Crystal & Space group & System & Functional & Remark & Result \\
\hline
amorphous InGaZnO_x (In/Ga/Zn molar ratio 3/1/1) & - & In atom (bonded to 5 O; 3.55 Å from the defect) at an O vacancy holding one H (charge +1; as H on metal; the missing O was bonded to 2 In and 1 Zn; nearest metals In at 1.9 Å, In at 2.2 Å, Zn at 3.0 Å, Ga at 3.2 Å and In at 3.7 Å) & LAK on r2SCAN geometries & such values missed their lab check, which had only other elements; a learned potential made the glass; includes a lasting rearrangement of the glass & C_Q (e²qQ/h) of ¹¹⁵In 307 MHz \\
β-Si$_3$N$_4$(0001) with NH$_2$ and NH coverages of 6.0 and 6.0 nm⁻² & - & band of the scissor of NH2 bonded to Hf and Si (3 modes per cell) at the reacting site before the step N-HfCl3* + NH3 → N-HfCl2(NH2)* + HCl (earlier: HfCl4 binds at N-H and loses Cl as HCl), 1.5 nm² surface cell & rev-vdW-DF2 & such values missed their lab check in r2SCAN+rVV10 & harmonic band position averaged over modes with intensities as weights 1520 cm⁻¹ \\
Σ17 (334)[1-10] symmetric tilt grain boundary in bcc Ta & - & - & PBEsol+SOC + Landauer transport & the same calculation in r2SCAN missed its lab check; may include another fault beside the boundary; a lower structure may exist & specific resistance (resistance × area) 0.640 fΩ m²; average electron reflection coefficient 52.9 %; G/A (Landauer) 0.8270 ×10¹⁵ S/m² \\
reaction 2 Ru(dmbd)(CO)3(g) + 3 SiH3N(CH3)2(g) → Ru2Si3(s) + 3 CH3NCH2(g) + 6 C2H2(g) + 6 CO(g) + 10 H2(g) & - & dmbd: 2,3-dimethylbutadiene & rev-vdW-DF2 & this method missed its lab check, putting depositions too far uphill & ΔE$_{el}$ for the reaction 21.98 eV; reaction free energy ΔG(T = 200 °C, p$_i$ = 1 bar for each gas) 6.42 eV; reaction free energy ΔG(T = 300 °C, p$_i$ = 1 bar for each gas) 3.68 eV; reaction free energy ΔG(T = 400 °C, p$_i$ = 1 bar for each gas) 0.93 eV \\
clean amorphous InGaZnO$_4$ surface & - & F atom (bonded to Zn of the surface) of intact adsorbed ClF3, adsorbate coverage of 0.86 per nm² & PBEsol ΔSCF on r2SCAN+rVV10 geometries & its lab check passed, but had no case like this; one small patch, and a learned potential made the glass; partly dissociated, with a bond stretched by over 18%; at best metastable, as a reacted form is lower & E$_B$(F 1s) (adsorbate-free surface E$_{vac}$ = 0, calibrated to one experimental line) 689.76 eV \\
the gas-phase reaction Zn(C2H5)(dmap) → ZnH(C2H5) + CH3N(CH3)CH2C(CH3)O & - & dmap: 1-dimethylamino-2-propoxide & ωB97M-V//PBE0-D3(BJ) & this method missed its lab check on main-group barriers; the saddle lies below the separated products & activation enthalpy of an individual reaction step at 298 K 142.9 kJ/mol \\
fcc Rh asymmetric Σ75 grain boundary (3 $\bar{4}$ 0)/(2 $\bar{1}$1 10) (52.2°) with interstitial O & - & rank 84 among 164 sites, lowest MLIP energy first, solute density 0.92 nm⁻² & RPBE & not checked against measurements & segregation energy, E$_{seg}$ = E(segregated) − E(most stable site in bulk Rh) -0.64 eV \\
NbN & Fm-3m & in shear on (001) along [110], other stresses relaxed & r2SCAN meta-GGA & in r2SCAN the structure is unstable, or nearly so, even before it's strained & deformation energy (17.5% strain in shear) 73.0 meV atom⁻¹; deformation energy (21% strain in shear) 99.0 meV atom⁻¹; deformation energy (24.5% strain in shear) 130.2 meV atom⁻¹; deformation energy (28% strain in shear) 167.9 meV atom⁻¹; deformation energy (31.5% strain in shear) 214.0 meV atom⁻¹; deformation energy (35% strain in shear) 269.6 meV atom⁻¹ \\
SiGe cluster model SiH(GeH$_3$)F-H undergoing Si-H oxidation by aqueous HO$_2$⁻ & - & explicit solvation by 3 extra waters, 1 molar etchant, oxidation in more than one elementary step & ωB97M-V/SMD//B3LYP-D4 & this method missed its lab check; the change with temperature is unreliable; probably too high, as this functional overestimates saddles with a long O-O bond & activation free energy at 80 °C (largest rise from the reactants or any earlier minimum) 75.6 kJ/mol; log10 of the per-bond transition state theory rate in s⁻¹ at 80 °C in 1 M etchant 1.7 \\
Ce-alloyed polar Pca2₁ ZrO$_2$ with Ce on 12.5% of cation sites & - & (111) thin film under +2% biaxial strain, one quasirandom Zr$_{28}$Ce$_4$O$_{64}$ supercell & r2SCAN+rVV10 & - & effective coordination number (ECN) of Ce 6.7; mean bond distance of Ce to its bonded neighbours 2.284 Å; effective coordination number (ECN) of Zr 6.6; mean bond distance of Zr to its bonded neighbours 2.157 Å; effective coordination number (ECN) of O 3.3; mean bond distance of O to its bonded neighbours 2.169 Å \\
gaseous Mo(iPrCp)⁺ & - & triplet, rearranged, cation of: (isopropylcyclopentadienyl)molybdenum & ωB97M-V//ωB97X-D3(BJ) & the singlet is spin-contaminated, so the true gap is probably about twice this & ΔE$_{elec}$(singlet − triplet) 0.29 eV \\
coordination change from octahedral [TiCl$_5$(H$_2$O)]⁻ to trigonal bipyramidal [TiCl$_5$]⁻ in aqueous medium (spin multiplicity 1 for both) & - & equation balanced using liquid H2O & r2SCAN-D4/SMD//B3LYP-D4 with no outer waters & not checked against measurements & change in standard Gibbs free energy at 25 °C 15.1 kJ/mol \\
gas-phase dissociative electron attachment e⁻ + HiPr-fmd → iPr-fmd⁻ + H & - & parent molecule: N,N'-diisopropylformamidine & B2GP-PLYP-D3(BJ)//ωB97X-D3(BJ) & not checked against measurements & thermodynamic threshold (T = 0 K) 2.05 eV \\
pristine Ir(111) & - & Cl atom (in ClSi; bonded to Si) of reacted SiH3Cl (split into ClSi (on Ir) and 3 × H (on Ir)), adsorbate coverage of 0.98 per nm² & RPBE ΔSCF on r2SCAN+rVV10 geometries & its lab check passed, but had no case like this; other products may be lower & binding energy of the Cl 2p3/2 photoemission line (zero at the Fermi level, calibrated using one measured line) 199.60 eV \\
(001)-stacked superlattice of perovskite-structured SrTiO$_3$ and BaTiO$_3$ & - & 1 and 3 cation planes in turn, stress-free, space group Cm, pseudocubic axes a ≤ b, single domain at 0 K and fixed strain & r2SCAN+rVV10 with PBEsol's Born charges and ε∞ & this method missed its lab check; functionals disagree over twofold along one direction; the cell is polar, so this may be a frozen ferroelectric's response; omits the quantum motion that keeps real SrTiO3 non-polar & avg. static dielectric constant κ 68.1; out-of-plane static dielectric constant 58.9; static κ along the a axis 72.7; static dielectric constant along b 72.7; total (ionic + electronic) dielectric constant in the c direction 58.9 \\
(2×1) Si(100) with one hydrogen atom chemisorbed on each atom of the surface dimers & - & etch step (*O)(*Si)(*SiH)SiH + F2(g) → (*O)(*SiH)SiHF + *SiF (F2 breaking the Si-Si back bond; O inserted in one of its back bonds), cell area 1.18 nm² & rev-vdW-DF2//r2SCAN+rVV10 & not checked against measurements & product energy relative to the separated reactants -7.28 eV \\
Cl at the Σ9 (114)[1-10] symmetric tilt grain boundary in bcc Mo & - & one solute atom per 0.84 nm² & DFT (PBEsol) & only its sign in r2SCAN was checked against measurements & free-surface minus interface segregation energy per solute atom (Rice-Wang, negative = embrittling), with the most stable site on either fracture surface -3.58 eV \\
gaseous WF2Cl4 & - & name: tetrachlorodifluorotungsten & ωB97M-V//ωB97X-D3(BJ) & - & energy of the optimised cation relative to the vertically ionised molecule -1.08 eV; anion energy change on optimisation from the neutral molecule's geometry -0.24 eV \\
attack of F⁻ in water that cleaves the Si–N bond at the Si(OH)-NH corner of a Si$_4$(NH)$_6$ cage (a model of silicon nitride with the other corners H-capped) & - & 3 extra explicit H2O, [etchant] = 1 M, associative pathway & PBE0-D3(BJ)/SMD//B3LYP-D4 & this method missed its lab check; the change with temperature is unreliable; ωB97M-V's Si-N barriers are far below those from measured etch rates & log10 of the per-bond transition state theory rate in s⁻¹ at 80 °C in 1 M etchant 4.0 \\
reaction CH3NCH* → CH3N* + CH* on Mo/Si-terminated tetragonal MoSi2(110) & - & - & rev-vdW-DF2 & not checked against measurements & reaction energy for separately adsorbed reactants and products -0.93 eV \\
aqueous conversion of [Zn(H2PO4)2(H2O)3] (trigonal bipyramidal, singlet, ligand bound by 2 phosphoryl O, protonated at phosphoryl O ×4) to [Zn(H2PO4)2(H2O)4] (octahedral, singlet, ligand bound by 2 phosphoryl O, protonated at phosphoryl O ×4) & - & balanced by liquid water; ligand, in any protonation state: phosphate & ωB97M-V/SMD//B3LYP-D4 with no outer waters & not checked against measurements & change in standard Gibbs free energy at 25 °C 1.5 kJ/mol \\
SiBr$_3$I on Si-terminated TiSi(210) (b < c < a setting) & - & - & r2SCAN+rVV10//rev-vdW-DF2 & the same calculation in rev-vdW-DF2 missed its lab check on binding energies; some starts fell apart, so it may be short-lived & adsorption Gibbs free energy ΔG$_{ads}$(T, p) at T = 200 °C and p = 10 Pa, harmonic approximation 0.40 eV; adsorption Gibbs free energy ΔG$_{ads}$(T, p) at T = 300 °C and p = 10 Pa, harmonic approximation 0.66 eV; adsorption Gibbs free energy ΔG$_{ads}$(T, p) at T = 400 °C and p = 10 Pa, harmonic approximation 0.92 eV \\
gas-phase silylation Pt(CH3)2(cod) + SiH4 → Pt(SiH3)(CH3)(cod) + CH4 & - & cod: 1,5-cyclooctadiene & PW6B95-D3(BJ)//ωB97X-D3(BJ) & not checked against measurements & TS enthalpy at 298 K relative to separated reactants (singlet pathway, step 1 of 2) 60.0 kJ/mol \\
adsorption system of SiF$_3$ on hydroxylated Al$_2$O$_3$(0001) (α phase), 15.3 bridging OH nm^-2 & - & molecular adsorption, coverage 0.73 nm⁻² & rev-vdW-DF2//r2SCAN+rVV10 & not checked against measurements & adsorption energy (negative if bound) -0.85 eV \\
p-OSG (SiCOH) with 2 CH3 per 3 Si (cell composition Si$_{27}$C$_{18}$O$_{45}$H$_{54}$) & - & reaction Si-O + HF → Si-F + H-O of one molecule with one Si-O bond, single typical site: bond length 1.63 Å, Si under attack with 3 O and 1 C neighbors, departing O with 2 Si neighbors and a bond angle of 133° & PBE0-D3(BJ) on r2SCAN+rVV10 geometries & the glass is a bond-switching model & calculated electronic gap of the cell at k = 0 before the gas molecule enters 7.82 eV; calculated cell bandgap at the Γ point with the molecule adjacent, prior to reaction 7.84 eV; calculated E$_g$(Γ) at the transition state 7.80 eV; calculated E$_g$(Γ) of the product cell 7.82 eV \\
near-interface V_O, SiO$_2$ on Si-strained Si$_{0.75}$Ge$_{0.25}$(110) & - & a-SiO$_2$, distance to interface 2: 2.6 Å, site coordination: 2 Si, E$_F$ = E$_{VBM}$(Si$_{0.75}$Ge$_{0.25}$), reference: O$_2$ molecule & r2SCAN meta-GGA & one site in one model; probably a metastable form; not checked against measurements & E$_f$ (q = +2) 6.79 eV; E$_f$ (q = +1) 7.28 eV \\
gas-phase reaction Ge(dmap)2 + H2O → Ge(OH)(dmap) + Hdmap & - & dmap: 1-dimethylamino-2-propoxo & PBE0-D3(BJ) & - & magnitude of the imaginary frequency at the transition state 872 cm⁻¹; breaking O-H bond length in the transition state 1.279 Å; breaking Ge-O bond length in the transition state 2.119 Å; forming O-H bond length in the transition state 1.149 Å; forming Ge-O bond length in the transition state 1.972 Å \\
polar orthorhombic (Pca21) Hf0.5Zr0.5O2 with Sc on 6.25% of the cation sites and compensating vacancies on 1.56% of the O sites & - & clamped to the polar phase's (111) plane at -1% biaxial strain, in its own lowest orientation, one quasi-random Hf15Zr15Sc2O63 cell & DFT (PBEsol) & not checked against measurements & relative energy with respect to the ferroelectric Pca2_1 film -0.6 meV per formula unit \\
a free-standing (111) film of 5 cation layers cut from cubic (Fm-3m) HfO2 & - & with 2 H2O taken up on each face per 44 Å² cell & r2SCAN+rVV10 & not checked against measurements; the film left that phase as it relaxed, and what it became depends on the search & surface relaxation of the metal-layer spacing d_1,2 compared with the bulk crystal (first layer outermost, mean of both surfaces) 7.4 %; surface relaxation of the metal-layer spacing d_2,3 compared with the bulk crystal (first layer outermost, mean of both surfaces) 5.1 % \\
solid Sr(C9H10BN6)2 (C9H10BN6 has SMILES c1cnn([BH-](n2cccn2)n2cccn2)c1) & - & molecular solid crystallizing in P21/c, primitive cell containing 4 formula units & PBE0-D4//rev-vdW-DF2 & the same calculation in rev-vdW-DF2 missed its lab check on differences between like compounds & static sublimation energy without vibrational contributions 157.9 kJ/mol; enthalpy of sublimation at 298 K, estimated as the static sublimation energy minus 2RT 152.9 kJ/mol; DFT-D4 dispersion term in the electronic sublimation energy 167.1 kJ/mol \\
a-GaZnO (Ga:Zn = 2:1) & - & O atom (neighbours Ga at 1.90 Å (which has 4 O), Ga at 1.94 Å (3 O), Zn at 1.97 Å (4 O), Zn at 2.12 Å (4 O); 2.9 Å from the defect) at interstitial H (charge -1; as H on metal; nearest metals Ga at 1.6 Å, Ga at 1.9 Å, Ga at 2.6 Å, Zn at 2.7 Å and Zn at 3.2 Å) & HSE06 on r2SCAN geometries & such values missed their lab check; a learned potential made the glass; usually not the lowest form at this charge; the sign means little, as η is near 1 & C_Q(¹⁷O) 3.06 MHz; asymmetry η$_Q$ of the quadrupole coupling tensor 0.99 \\
organosilicate glass (SiCOH) with 25% of the bridging O atoms replaced by CH$_2$ (Si$_{32}$C$_{16}$O$_{48}$H$_{32}$ supercell) & - & one He atom, lowest-energy site in one cell, centered 2.35 Å from the nearest atom of the pristine glass, shortest contact He–H 2.42 Å & rev-vdW-DF2 on r2SCAN+rVV10 geometries & not checked against measurements; the glass is a bond-switching model & gas insertion energy E$_{ins}$ (w.r.t. the free gas, negative for binding) -0.03 eV \\